Calculated properties

Compound & Symmetry & Case & Theory & Remark & ΔE$_f$ [eV] \\
\hline
cubic Fe$_2$AlSi & Pm$\bar{3}$m & neutral Al vacancy (8-fold site), 32-atom supercell, elemental reference states & vdW-DF2 & doubtful: it includes the strain energy of another functional's geometry & 2.15 \\